Calculated properties

Compound & Case & Method & Effective coordination number of Mg & Mean bond length of Mg [Å] & Effective coordination number of Zr & Mean bond length of Zr [Å] & Effective coordination number of O & Mean bond length of O [Å] \\
\hline
Mg-doped polar orthorhombic (Pca2_1) ZrO$_2$ with Mg on 3.12% of cation sites, compensating vacancies on 1.56% and uncompensated vacancies on 1.56% of the O sites & zero external stress, random alloy modelled by one Zr$_{31}$MgO$_{62}$ SQS & r²SCAN+rVV10 & 5.5 & 2.108 & 6.6 & 2.142 & 3.4 & 2.140 \\